Co solute atom in the Σ9 (221)/[1-10] symmetric tilt GB of face-centred cubic Rh, solute replacing Rh at 0.6 Å from the GB plane, coverage of 1 atom per 0.87 nm² | r2SCAN (remark: this method missed its lab check) | energy change on moving the solute from a substitutional site in bulk Rh to the segregation site -0.09 eV
interfacial S in the Rh(111)/Ti-TiN(111) coincidence interface (Ti-terminated TiN), substitutional at the most loosely packed Rh site, 1.00 nm² per solute, 16:13 supercell matching, rotation 13.9°, in-plane strain in TiN of -0.4% and -0.4% | r2SCAN (remark: not checked against measurements; an idealized interface, with no sites tried inside the TiN) | energy change on moving the solute from a substitutional site in bulk Rh to the segregation site -0.24 eV
Ru at the coincidence interface of Rh(111) with β-Si3N4(0001), substituting on the most open Rh site, one solute atom per 1.56 nm², matched at 25:3 surface cells, rotated by 30°, Si3N4 strained by 2% and 2% | r2SCAN (remark: not checked against measurements; an idealized interface, with no sites tried inside the Si3N4) | energy change on moving the solute from a substitutional site in bulk Rh to the segregation site 0.30 eV
Cu at the coincidence-site-lattice interface Rh(111)/bcc Ta(110), substituting on the most open Rh site, one solute atom per 0.75 nm², matched at 6:5 surface cells, rotated by 19.5°, Ta strained by -0.4% and -2.4% | r2SCAN (remark: not checked against measurements; an idealized interface, with no sites tried inside the Ta) | energy change on moving the solute from a substitutional site in bulk Rh to the segregation site 0.17 eV
Ru segregant at the O-terminated Rh(111)/SiO2(0001) coincidence interface (SiO2 as α-quartz), 0.81 nm² of interface per solute atom, surface cell ratio 13:4, relative rotation 13.9°, residual SiO2 strain -1.5% / -1.5% | r2SCAN (remark: not checked against measurements; an idealized interface, with no sites tried inside the SiO2) | ΔE_seg for the most stable segregation site, bulk Rh substitutional reference (negative = attractive) -0.24 eV
S at the coincidence heterointerface of Rh(111) on Si-terminated 3C-SiC(111), 0.75 nm² of interface per solute atom, surface cell ratio 4:3, relative rotation 30°, residual SiC strain 0.7% / 0.7% | RPBE (remark: not checked against measurements; an idealized interface, with no sites tried inside the SiC) | ΔE_seg for the most stable segregation site, bulk Rh substitutional reference (negative = attractive) -0.63 eV